Simulation summary

clean Si(100)-p(2×2) surface with asymmetric dimers, surface Si atom (bonded to 3 Si, and to O of the adsorbate; 0.3 Å below the adsorbate-free surface's top heavy atom; one of 2 alike) beside reacted RuO4 (inserted into a surface Si-Si bond), adsorbed at a surface density of 0.85 × 10¹⁴ per cm² | r²SCAN+rVV10 (remark: other products may be lower) | smallest bonded Si–Si distance 2.33 Å | max. Si-Si bond distance 2.44 Å | Si(surface)-O(adsorbate) bond distance 1.63 Å
OH/H-terminated Si0.5Ge0.5(100) (OH on Si and H on Ge of each dimer, alternating sides along the row), surface Si atom (bonded to 2 Si and Ge, and to F of the adsorbate; 2.9 Å below the adsorbate-free surface's top heavy atom) beside reacted ClF3 (split into Cl (on Si) and 3 × F (on Si)), adsorbed at a surface density of 0.82 × 10¹⁴ per cm² | r²SCAN+rVV10 (remark: one random arrangement of the alloy; other products may be lower) | smallest bonded Si–Si distance 2.34 Å | max. Si-Si bond distance 2.40 Å | bond distance R(Si–Ge) 2.38 Å | Si(surface)-F(adsorbate) bond distance 1.62 Å